ZrHfS4, atomically thin sheet, uniaxially strained in-plane by +1%, normal to a shortest lattice vector
functional: PBE+SOC
ionization potential: 6.40 eV

Cd2Zn6S7Se in Cm, -0.75% biaxial strain in the (010) plane
functional: GGA-PBEsol
hole mass (harmonic mean over directions): 0.427 m_e
energy relative to the unstrained cell: 1.015 meV/atom
mean in-plane stress, positive in tension: -0.901 GPa

ZrTiS2Se2 in P3m1
functional: optB88-vdW
energy of formation: -1.53 eV per atom

Sn3Ge3Si6N16 in No. 1, -1.5% isotropic strain within the (010) plane
functional: r²SCAN
remark: doubtful
hole mass (harmonic mean over directions): 1.586 m_e

WNb4Si5 in No. 166
functional: GGA-PBEsol
density of states within about 0.2 eV of the Fermi level: 0.633 states/eV per atom

TaSnTe4, sheet
functional: r²SCAN
energy of formation: -0.25 eV per atom

ZnMg7O8 in No. 10, -1.5% isotropic strain within the (010) plane
functional: GGA-PBE
longest distance from O to its first shell of neighbours: 2.154 Å
strain normal to the (010) plane: 0.734 %

ZrMoN2 in No. 187
functional: PET-OMAD-S (machine-learned potential)
bulk modulus: 277 GPa

Ru6MoW in No. 187, +2% axial strain in the [0001] direction
functional: RPBE
density of states within about 0.2 eV of the Fermi level: 1.074 states/eV per atom

cubic sodium bismuthide
functional: GGA-PBEsol
lowest optical phonon at the zone centre (negative if imaginary): 77.58 cm⁻¹

cubic PbHfO3 in Pm-3m
functional: GGA-PBE
remark: doubtful
density: 9.941 g/cm³
mean distance to the nearest neighbour: 2.257 Å
mean distance from the Hf site to its 6 nearest neighbours: 2.084 Å

Mo3WSe8 in No. 25
functional: GFN1-xTB (tight binding)
remark: doubtful: it relaxed to a cell whose proportions differ from the given one's by over 8%
volume: 19.7 Å³ per atom

double perovskite IrCaBa2O6
functional: GGA-PBE
remark: not the ground state; doubtful
density of states within about 0.2 eV of the Fermi level: 0.180 states/eV per atom
spin polarisation near the Fermi level: 26.93 %

GaInBP3 in No. 156
functional: PET-OMAD-S (machine-learned potential)
lowest optical phonon at the zone centre (negative if imaginary): 53.94 cm⁻¹

Bi2Mg2Sr in No. 164, +2.4% axial strain in the [11-20] direction
functional: PET-OMAD-S+D3(BJ) (machine-learned potential)
volume: 30.0 Å³ per atom

LiH2N in Fddd
functional: HSE06@PBE
theoretical band gap: 4.96 eV

Ti2CoNi3Si6 in Amm2
functional: GGA-PBE
remark: without LO-TO splitting
top optical phonon: 376 cm⁻¹

InSc4BP6 in No. 156
functional: PET-OMat-S (machine-learned potential)
lowest optical phonon at the zone centre (negative if imaginary): -180.1 cm⁻¹

InScN2 in No. 166, under an applied pressure of 2 GPa
functional: GGA-PBEsol
lowest optical phonon at the zone centre (negative if imaginary): 137.6 cm⁻¹

ScNbO4 in P-4m2
functional: PW91
remark: doubtful: it includes the strain energy of another functional's geometry
energy of formation: -3.01 eV per atom

SnZnPt6 in No. 123, +1.2% axial strain in the [001] direction
functional: GGA-PBE
mean transverse strain: -0.429 %

AlGa3In2P6 in No. 8, -3% axial strain in the [010] direction
functional: PBE0@PBE
theoretical band gap: 2.57 eV

Al2FeMn in No. 123
functional: PET-OMat-S (machine-learned potential)
remark: without LO-TO splitting
top optical phonon: 388 cm⁻¹

2H-vanadium diselenide
functional: LDA
volume: 18.5 Å³ per atom

zinc-blende hafnium monocarbide, -1.2% axial strain in the [111] direction
functional: GGA-PBEsol
remark: without LO-TO splitting
top optical phonon: 568 cm⁻¹

InCuC2O6 in No. 148, +2.25% biaxial strain parallel to (0001), zero out-of-plane strain
functional: GGA-PBE
theoretical smallest direct gap: 0.222 eV

SnMg2SiO6 in No. 8
functional: MACE-MPA-0+D3(BJ) (machine-learned potential)
volume: 10.7 Å³ per atom

AlGa5N6 in No. 146
functional: r²SCAN
static permittivity: 9.6

NbSTe in No. 187
functional: GGA-PBEsol
density of states within about 0.2 eV of the Fermi level: 1.167 states/eV per atom

ScGa3O6 in No. 8, -3.6% isotropic strain within the (001) plane
functional: rSCAN
theoretical smallest direct gap: 3.824 eV

Zr3Hf2O10 in No. 139, +2.25% biaxial strain parallel to (001), zero out-of-plane strain
functional: GGA-PBE
mean distance to the nearest neighbour: 2.238 Å
shortest distance from O to its first shell of neighbours: 2.235 Å
longest distance from O to its first shell of neighbours: 2.247 Å

Ni2CoRuSi8 in No. 123
functional: GGA-PBEsol
density of states within about 0.4 eV of the Fermi level: 0.323 states/eV per atom